First-principles data

compound & space group & functional & result \\
\hline
EuCu4Ga & Cmmm & r2SCAN & average Bader volume of Eu 18.6 Å^3; average Bader volume of Cu 14.7 Å^3; average Bader volume of Ga 16.8 Å^3 \\
Y8Ge3Te4S & R-3m & r²SCAN+rVV10 & average Bader volume of Y 16.5 Å^3; average Bader volume of Ge 35.1 Å^3; average Bader volume of Te 40.1 Å^3; average Bader volume of S 30.1 Å^3 \\
Tl2InAlF6 & R-3 & r2SCAN & average Bader volume of Tl 28.2 Å^3; average Bader volume of In 24.7 Å^3; average Bader volume of Al 3.0 Å^3; average Bader volume of F 14.1 Å^3 \\
Hg$_2$Rb$_3$F$_9$ & P-3m1 & r2SCAN & average Bader volume of Rb 26.1 Å^3; average Bader volume of Hg 15.2 Å^3; average Bader volume of F 16.4 Å^3 \\